Calculated properties

transition-state theory on r²SCAN+rVV10 gives the etch step (*O)2SiF2 + H2O(g) → (*O)SiF2(OH) + *OH (H2O breaking the Si-O back bond; once the site has reacted with 1 HF) on hydroxylated (101) surface of α-cristobalite SiO$_{2}$ with 4.9 single silanol groups nm⁻² (surface unit cell of 1.63 nm²) (remark: this method missed its lab check on barriers; a higher saddle may lie on the way) a log10 of the reaction rate per free site (s⁻¹) from the gas at 1 Torr and 250 °C of -4.1, a log10 of the reaction rate per free site (s⁻¹) from the gas at 1 Torr and 600 °C of -1.7, a log10 of the first-order rate constant in s⁻¹ for reaction of the adsorbed reactant at 25 °C of -8.6, a log10 of the first-order rate constant in s⁻¹ for reaction of the adsorbed reactant at 250 °C of 0.2 and a log10 of the first-order rate constant in s⁻¹ for reaction of the adsorbed reactant at 600 °C of 5.0.

transition-state theory on HSE06-D3(BJ)//r²SCAN+rVV10 with a ωB97M-V cluster correction predicts that the etch step (*Si)2(*SiBr)SiBr + HF(g) → (*Si)2(*SiBr)SiF + HBr(g) (HF replacing Br) on (100) silicon with a 2×1 dimer reconstruction and every dimer atom singly Br-terminated (1.18 nm² supercell) (remark: r2SCAN+rVV10 missed its lab check on barriers) has a log10 of the reaction rate per free site in s⁻¹ from the gas phase at 1 Torr and 25 °C of -15.1, a log10 of the reaction rate per free site in s⁻¹ from the gas phase at 1 Torr and 250 °C of -7.4, a log10 of the reaction rate per free site in s⁻¹ from the gas phase at 1 Torr and 600 °C of -3.2 and a base-10 logarithm of the first-order rate constant in s⁻¹ for reaction of the adsorbed reactant at 25 °C of -7.2.

transition-state theory on HSE06-D3(BJ)//r²SCAN+rVV10 gives the reaction Ge-H* + MoO2Cl2 → Ge-MoO2Cl* + HCl (ligand exchange on a hydrogen-ended surface) on H-saturated Ge(100)-(2×1) dimer surface, one H per dimer atom (surface cell area 1.28 nm²) (remark: not checked against measurements) a log10 of the reaction rate per free site in s⁻¹ from the gas at 1 Torr and 100 °C of -4.2, a log10 of the reaction rate per free site in s⁻¹ from the gas at 1 Torr and 200 °C of -3.1, a log10 of the reaction rate per free site in s⁻¹ from the gas at 1 Torr and 300 °C of -2.3, a log10 of the reaction rate per free site in s⁻¹ from the gas at 1 Torr and 400 °C of -1.7, a log₁₀ of the first-order rate constant for reaction from the adsorbed state, in s⁻¹, at 100 °C of -0.7 and a log₁₀ of the first-order rate constant for reaction from the adsorbed state, in s⁻¹, at 200 °C of 2.1.

transition-state theory on HSE06-D3(BJ)//r²SCAN+rVV10 with a CCSD(T) cluster correction gives the etch step (*N)2(*NH)SiF + H2O(g) → (*N)2SiF(OH)···*NH2 (H2O adding across the Si-N back bond (to *NH)) on β-Si$_{3}$N$_{4}$(0001) slab capped with 6.0 OH/nm² and 6.0 NH/nm² (1.50 nm² supercell) (remark: r2SCAN+rVV10 missed its lab check on barriers; the surface is metastable, as it has a lower form) a log10 of the reaction rate per free site in s⁻¹ from the gas phase at 1 Torr and 25 °C of -23.5, a log10 of the reaction rate per free site in s⁻¹ from the gas phase at 1 Torr and 250 °C of -12.6, a log10 of the reaction rate per free site in s⁻¹ from the gas phase at 1 Torr and 600 °C of -6.7, a base-10 logarithm of the first-order rate constant in s⁻¹ for reaction of the adsorbed reactant at 25 °C of -20.8, a base-10 logarithm of the first-order rate constant in s⁻¹ for reaction of the adsorbed reactant at 250 °C of -6.7 and a base-10 logarithm of the first-order rate constant in s⁻¹ for reaction of the adsorbed reactant at 600 °C of 0.8.

transition-state theory on ωB97M-V//r²SCAN+rVV10 with a CCSD(T) cluster correction predicts that the reaction SiHCl3(g) + H* → SiHCl2* + HCl(g) (exchange with a surface group; the two bonds swap partners) at a surface Ge atom next to Si on H-covered Si(001)-2×1 (2.36 nm² cell) (remark: not checked against measurements) has a log10 of the reaction rate per free site in s⁻¹ from the gas at 1 Torr and 400 °C of -10.7, a log10 of the reaction rate per free site in s⁻¹ from the gas at 1 Torr and 600 °C of -7.7, a log10 of the reaction rate per free site in s⁻¹ from the gas at 1 Torr and 800 °C of -5.7, a log10 of the reaction rate per free site in s⁻¹ from the gas at 1 Torr and 1000 °C of -4.4, a log₁₀ of the first-order rate constant for reaction from the adsorbed state, in s⁻¹, at 400 °C of -1.9 and a log₁₀ of the first-order rate constant for reaction from the adsorbed state, in s⁻¹, at 600 °C of 1.5.

transition-state theory on rev-vdW-DF2//r²SCAN+rVV10 gives the reaction PH3(g) → PH2* + H* (dissociative adsorption) at the two atoms of one dimer (bare Si and bare Si) on clean Si(001)-(2×1) with one subsurface Sb atom just below the reaction site (surface cell area 2.36 nm²) (remark: r2SCAN+rVV10 missed its lab check on barriers) a log10 of the reaction rate per free site in s⁻¹ from the gas at 1 Torr and 400 °C of 4.3, a log10 of the reaction rate per free site in s⁻¹ from the gas at 1 Torr and 600 °C of 3.8, a log10 of the reaction rate per free site in s⁻¹ from the gas at 1 Torr and 800 °C of 3.6, a log10 of the reaction rate per free site in s⁻¹ from the gas at 1 Torr and 1000 °C of 3.5, a log₁₀ of the first-order rate constant for reaction from the adsorbed state, in s⁻¹, at 400 °C of 7.5 and a log₁₀ of the first-order rate constant for reaction from the adsorbed state, in s⁻¹, at 600 °C of 8.7.